cubic Y2AgSn (Fm-3m) was studied in r2SCAN-L, where its electronic DOS in a window of about ±0.2 eV centered on the Fermi energy equals 0.939 states/eV per atom and its Fermi velocity averaged over the Fermi surface equals 2.425 10⁵ m/s.
Within PBEsol, trigonal W3VSi2C6 (P3m1) is found to have a V/N of 12 A^3/atom.
Within LDA, orthorhombic NiSn (Pmmn) is found to have an electronic DOS in a window of about ±0.2 eV centered on the Fermi energy of 0.384 states/eV per atom and a Fermi velocity averaged over the Fermi surface of 5.738 10⁵ m/s.
orthorhombic BaCaMgTe3 (Cmcm) was studied in HSEsol, where its calculated Eg^dir equals 2.300 eV.